{"compound": "Ti replacing Si at the coincidence heterointerface of the tetragonal polymorph of WSi2, (110) face, and the N-terminated (111) face of TiN", "system": "solute coverage 1 atom per 0.71 nm², 4:9 coincidence cell, 0.2° rotation, TiN strained 1.2% and 0.4%", "method": "DFT-r2SCAN", "remark": "not checked against measurements; an idealized interface, with no sites tried inside the TiN; the solute relaxes over 1 Å off that site", "segregation energy from a substitutional site in bulk WSi2 (negative if bound) (most stable site) [eV]": -2.57}